DFT-PBEsol predicts that SrAlZn2Si2 (P-3m1) has a B_0 of 63 GPa.
DFT-PBEsol gives tetragonal Al₄Zr₅Y (P4/mmm) a wavenumber of the lowest-lying optical phonon at the Brillouin zone centre (negative if imaginary) of 48.24 cm-1.
DFT-PBEsol predicts that Ca2Ta2O7 (C2/m) has a static dielectric constant of 9.7. Experiment gives Ca2Ta2O7 (monoclinic weberite polytype) a static permittivity of 22.6 (ceramic, microwave frequency, corrected for porosity).
PET-MAD-S 1.6 (machine-learned potential) gives hexagonal NbHfN₂ (P6₃/mmc) (remark: without LO-TO splitting) a maximum zone-center phonon frequency (no LO-TO splitting) of 623 cm-1.